Calculated properties

[DFT (r2SCAN)] InAl3P4 (P-43m), Sb on In's site, an ordered alloy: shortest Sb–P separation, defect charge +1 = 2.60 Å, displacement of Sb from the lattice site in charge state +1 = 0.01 Å, shortest Sb–P separation, defect charge 0 = 2.67 Å, displacement of Sb from the lattice site in charge state 0 = 0.01 Å, shortest Sb–P separation, defect charge -1 = 2.59 Å, displacement of Sb from the lattice site in charge state -1 = 0.83 Å